{"compound": "Li2PNO2", "space_group": "Cmc21", "system": "Ge substituting for P, 1 in 6", "method": "PW91", "total magnetization of the cell [μB]": 1, "highest spin magnetic moment among all atomic sites [μB]": 0.222}
{"compound": "Ge2SiN4", "space_group": "P2_1/m", "system": "carbon substitutional on nitrogen (C_N) (site 1 of 4), 1-in-16 replacement", "method": "GGA-PBE", "total magnetization of the cell [μB]": 1, "highest spin magnetic moment among all atomic sites [μB]": 0.372}
{"compound": "W2S3Se", "space_group": "P3m1", "system": "nitrogen substitutional on sulfur (N_S) (site 2 of 3), 1-in-12 replacement", "method": "HSE03", "remark": "doubtful", "total magnetization of the cell [μB]": 0.500, "highest spin magnetic moment among all atomic sites [μB]": 0.112}
{"compound": "In2Sc2Cd2O7N", "space_group": "R3m", "system": "far pair", "method": "GGA-PBEsol", "total magnetization of the cell [μB]": 2, "highest spin magnetic moment among all atomic sites [μB]": 0.555, "pair binding energy (negative = bound) [eV]": -0.364}
{"compound": "HfZrSi2O8", "space_group": "I-4m2", "system": "aluminum substitutional on silicon (Al_Si) (site 1 of 2), with 12.5% aluminum", "method": "GGA-PBEsol", "remark": "doubtful: the moment doesn't fit the electron count, so bands are partly filled on this k-mesh", "total magnetization of the cell [μB]": 0.751, "highest spin magnetic moment among all atomic sites [μB]": 0.051}
{"compound": "SnSi3O8", "space_group": "C2", "system": "indium substitutional on silicon (In_Si) (site 2 of 2), 1-in-6 replacement", "method": "GGA-PBEsol", "total magnetization of the cell [μB]": 1, "highest spin magnetic moment among all atomic sites [μB]": 0.134}
{"compound": "SnSi4C5", "space_group": "P3m1", "system": "neutral silicon vacancy (V_Si) (site 2 of 4), supercell size: 30 atoms", "method": "DFT-LDA", "remark": "doubtful: the moment doesn't fit the electron count, so bands are partly filled on this k-mesh", "total magnetization of the cell [μB]": 1.125, "highest spin magnetic moment among all atomic sites [μB]": 0.142}
{"compound": "In2MnFeO6", "space_group": "P-6m2", "system": "chlorine substitutional on oxygen (Cl_O) (next to 1 Fe and 3 In), with 4.17% chlorine", "method": "HSEsol", "remark": "not the ground state", "total magnetization of the cell [μB]": 34.95, "highest spin magnetic moment among all atomic sites [μB]": 3.862}
{"compound": "InAlP2", "space_group": "P3m1", "system": "lead substitutional on aluminum (Pb_Al), 1-in-9 replacement", "method": "PBE+D3", "remark": "doubtful", "total magnetization of the cell [μB]": 0.451, "highest spin magnetic moment among all atomic sites [μB]": 0.048}
{"compound": "Zn3Pb5O8", "space_group": "P4mm", "system": "Ga substituting for Pb (site 1 of 5), 1 in 10", "method": "vdW-DF-cx", "remark": "doubtful", "total magnetization of the cell [μB]": 0.375, "highest spin magnetic moment among all atomic sites [μB]": 0.129}
{"compound": "InGa5N6", "space_group": "R3", "system": "neutral Ga vacancy (site 2 of 3), 24-atom cell", "method": "SCAN", "total magnetization of the cell [μB]": 3, "highest spin magnetic moment among all atomic sites [μB]": 0.554}
{"compound": "Al3NAs2", "space_group": "I-4m2", "system": "silicon substitutional on arsenic (Si_As), 1-in-10 replacement", "method": "GGA-PBEsol", "remark": "doubtful", "total magnetization of the cell [μB]": 0.361, "highest spin magnetic moment among all atomic sites [μB]": 0.046}